DFT results

- monoclinic HfTi3Si2Ge2 [Pm, #6]: PET-OMAD-S (machine-learned potential) Hill shear modulus 80.75 GPa, Hill Young's modulus E_H 202.5 GPa, ν (Hill average) 0.254, longitudinal sound speed in the polycrystalline material 5.936 km/s, polycrystalline transverse sound velocity 3.409 km/s, Debye temperature from elastic wave velocities 450.8 K
- ScIn3N4 [Pm-3m]: DFT (LDA) Hill shear modulus 118.7 GPa, Hill Young's modulus E_H 296.5 GPa, elastic constant C11 324.9 GPa, elastic constant C12 133.1 GPa, elastic constant C44 136.9 GPa